DFT results

At the r2SCAN level, YScPdPt [#38] shows a resistivity times mean free path along worst axis of 23.3 ×10⁻¹⁶ Ω m².